{"formula": "Mg2Ir3Zn6", "sg": "C2/m", "case": "(001) surface, 9.5 Å film", "xc": "PET-OMAD-S (machine-learned potential)", "surface energy σ [J/m^2]": 1.53}